{"compound": "zinc-blende GaAs", "space_group": "F-43m", "system": "As on Ga's site next to Ga on As's site, charge +1, spin 1/2, about Cs symmetry, nucleus: As with 4 Ga at 2.45 to 2.46 Å, 3.97 Å from the atom with the most spin, mean of 2 alike", "method": "hybrid DFT (HSE06)", "remark": "probably depends on the cell's size; sensitive to the k-mesh; the isotropic part lacks core polarization; in a test radical the isotropic part was over 25% off the all-electron value", "⁷⁵As hyperfine principal component A1 (ordered by increasing magnitude) [MHz]": -2.82, "intermediate-magnitude principal value of the ⁷⁵As hyperfine tensor [MHz]": -5.17, "⁷⁵As hyperfine principal component Azz (largest in magnitude) [MHz]": 22.2}